formula; space group; system; method; result
monoclinic Co2ZnGa4Ge; Pm; -; rev-vdW-DF2; "theoretical density 7.15 g/cm^3; E_compound − E_competing phases 21 meV per atom; N(E_F) 0.29 per eV per atom"
tetragonal Ba2AgTaO5; P4/mmm; -; HSE06; "theoretical min. direct gap 2.95 eV; theoretical band gap including spin-orbit coupling 2.14 eV"
Ca3YS4; Pmmm; neutral S vacancy; r2SCAN; vacancy-induced change in total magnetic moment 0.00 μB
orthorhombic Fe14CoAl; Cmmm; (0 0 1) surface plane; RPBE; RPBE adsorption energy of N -1.03 eV